Calculated properties

## freestanding (100)-oriented cubic fluorite CeO2 (Fm-3m) film 6 cation layers thick, replacement of 3 O by 2 N at an areal density of 1 per 29 Å² on each face
r2SCAN+rVV10 results
remark: not checked against measurements
mean bond length in cation layer 1 (counted from the surface, mean of both faces): 2.200 Å
mean bond length in cation layer 2 (counted from the surface, mean of both faces): 2.366 Å
mean bond length in cation layer 3 (counted from the surface, mean of both faces): 2.349 Å

## polar orthorhombic (Pca21) HfO2 with Al on 6.25% of the cation sites and Ta on 6.25% of the cation sites, epitaxially strained to the (001) plane of the polar phase at +2% biaxial strain, in its own lowest-energy orientation, single Hf28Al2Ta2O64 SQS
HSE06 on r2SCAN+rVV10 geometries results
remark: not checked against measurements
theoretical band gap (counting any defect levels): 5.48 eV